PBEsol on HSE06 geometries predicts that an Al substitutional on Sn next to an Al substitutional on Sn (Al(Sn)–Al(Sn)) in rutile SnO2 (charge -1, spin 1/2, about Cs symmetry) has a net spin on all the Al atoms of -0.01 electrons, a net spin on all the O atoms of 1.03 electrons and a net spin on all the Sn atoms of -0.02 electrons.
DD-PBE0 on HSE06 geometries gives antisite N on the O sublattice next to an Al substitutional on Si (N(O)–Al(Si)) in N2 O1 Si2 in Cmc2_1, #36 (charge 0, spin 1, about C1 symmetry) a net spin on all the Al atoms of -0.01 electrons, a net spin on all the N atoms of 1.99 electrons, a net spin on all the O atoms of 0.01 electrons and a net spin on all the Si atoms of 0.01 electrons.
HSE06 gives Mg on Al's site next to interstitial H in wurtzite AlN in P63mc (charge +1, spin 1/2, about Cs symmetry) a net spin on all the Al atoms of -0.01 electrons, a net spin on all the H atoms of 0.00 electrons, a net spin on all the Mg atoms of 0.02 electrons and a net spin on all the N atoms of 0.98 electrons.
PBEsol on HSE06 geometries gives Y on Al's site next to interstitial H in α-Al2O3 in R-3c (charge 0, spin 1/2, about C1 symmetry) (remark: this charge is never the stable one) a net spin on all the Al atoms of 0.03 electrons, a net spin on all the H atoms of 0.61 electrons, a net spin on all the O atoms of 0.36 electrons and a net spin on all the Y atoms of 0.00 electrons.
HSE06 predicts that antisite C on the Si sublattice next to an Al substitutional on Si (C(Si)–Al(Si)) in 3C-SiC in F-43m, #216 (3C polytype, charge 0, spin 1/2, about Cs symmetry) has a net spin on all the Al atoms of 0.06 electrons, a net spin on all the C atoms of 0.91 electrons and a net spin on all the Si atoms of 0.04 electrons.
r2SCAN on HSE06 geometries predicts that Al on C's site next to a vacancy of C in C in Fd-3m (charge -1, spin 1, about D3d symmetry) has a net spin on all the Al atoms of 0.04 electrons and a net spin on all the C atoms of 1.96 electrons.
DD-PBE0 on HSE06 geometries gives antisite B on the N sublattice next to an Al substitutional on B (B(N)–Al(B)) in h-BN in P6_3/mmc, #194 (at the measured lattice, charge -1, spin 1/2, about Cs symmetry) a net spin on all the Al atoms of 0.12 electrons, a net spin on all the B atoms of 0.69 electrons and a net spin on all the N atoms of 0.19 electrons.
DD-PBE0 on HSE06 geometries gives a Fe substitutional on Ga next to an Al substitutional on Ga (Fe(Ga)–Al(Ga)) in monoclinic Ga2O3 (charge +1, spin 2, on the Ga site with 6 O at a mean 2.00 Å and the Ga site with 6 O at a mean 2.00 Å, about C1 symmetry) (remark: the ground state is unsure) a net spin on all the Al atoms of 0.00 electrons, a net spin on all the Fe atoms of 3.67 electrons, a net spin on all the Ga atoms of 0.03 electrons and a net spin on all the O atoms of 0.30 electrons.
DD-PBE0 on HSE06 geometries predicts that Al on Ge's site next to Al on Ge's site in rutile GeO2 in P42/mnm (charge 0, spin 1, about Cs symmetry) has a net spin on all the Al atoms of -0.02 electrons, a net spin on all the Ge atoms of -0.03 electrons and a net spin on all the O atoms of 2.05 electrons.
r2SCAN on HSE06 geometries gives a Sc substitutional on Hf next to an Al substitutional on Hf (Sc(Hf)–Al(Hf)) in ordered Hf0.5Zr0.5O2 in Pc, #7 (polar orthorhombic phase, Hf and Zr in alternate (001) planes, charge -1, spin 1/2, about C1 symmetry) (remark: this charge is never the stable one) a net spin on all the Al atoms of -0.01 electrons, a net spin on all the Hf atoms of 0.00 electrons, a net spin on all the O atoms of 1.02 electrons, a net spin on all the Sc atoms of 0.00 electrons and a net spin on all the Zr atoms of -0.01 electrons.
DD-PBE0 on HSE06 geometries gives a Ti substitutional on Hf next to an Al substitutional on Hf (Ti(Hf)–Al(Hf)) in monoclinic HfO2 (charge 0, spin 1/2, about C1 symmetry) (remark: a lower, rearranged state exists) a net spin on all the Al atoms of -0.01 electrons, a net spin on all the Hf atoms of -0.01 electrons, a net spin on all the O atoms of 1.04 electrons and a net spin on all the Ti atoms of -0.02 electrons.
DD-PBE0 on HSE06 geometries gives an interstitial F atom next to an Al substitutional on Ga (F(i)–Al(Ga)) in Ga1 N1 (charge 0, spin 1/2, about Cs symmetry) (remark: this charge is never the stable one) a net spin on all the Al atoms of 0.00 electrons, a net spin on all the F atoms of 0.08 electrons, a net spin on all the Ga atoms of -0.01 electrons and a net spin on all the N atoms of 0.93 electrons.